First-principles data

We ran r2SCAN ΔSCF on r2SCAN+rVV10 geometries on a surface Mo atom (bonded to 10 Mo, and to N of the adsorbate; 0.1 Å above the adsorbate-free surface's top heavy atom) beside intact adsorbed NEt3 on bare Mo(110) (coverage 0.89 per nm²) (remark: its lab check passed, but had no case like this) and found that its binding energy of the Mo 3d5/2 photoemission line (zero at the Fermi level, calibrated using one measured line) is 227.80 eV, its ΔE_B(Mo 3d5/2) relative to the substrate line is -0.10 eV, its initial-state contribution to the substrate-referenced molybdenum 3d5/2 binding-energy shift is 0.07 eV and its core-hole screening contribution to the Mo 3d5/2 BE shift relative to the substrate signal is -0.17 eV.